Computed values

compound  space group  system  functional  remark  result
ZnAl3  P4/mmm  (1 1 0) facet, 10.0-Å-thick slab  r²SCAN+D3(BJ)-ATM  doubtful  mean density of states in a window of roughly ±0.2 eV centred on E_F 0.319 states/eV per atom
GeSSe  Pmm2  sheet, 2 layers  optB88-vdW  -  computed band gap E_g 0.00 eV
double perovskite Ca2FeOsO6  P21/c  (010) surface, 11.0 Å film  DFT-r2SCAN  doubtful: the run may have ended in a false, metastable or unconverged electronic or spin state  magnetic moment 0.70 Bohr magnetons per atom
Cu2InSe2S  Cc  (0 1 0) facet, 11.7-Å-thick slab  DFT-r2SCAN  -  nearest-neighbor distance averaged over all atoms 2.324 Å; geometric slab thickness excluding atomic radii 10.17 Å; shortest interatomic distance d_min 2.187 Å